Simulation summary

Crystal	System	Theory	Remark	Core-level Al 2p3/2 binding energy (from the vacuum level of the adsorbate-free surface, calibrated to one measured line) [eV]
clean (0001)-oriented α-Al<sub>2</sub>O<sub>3</sub> surface	surface Al atom (bonded to 3 O, and to N of the adsorbate; 0.4 Å above the adsorbate-free surface's top heavy atom) beside intact adsorbed SiH3(NiPr2), θ = 0.73 nm⁻²	r²SCAN ΔSCF on r²SCAN+rVV10 geometries	its lab check passed, but had no case like this; its calibration, in a metal, may not carry over; at best metastable, as a reacted form is lower	78.25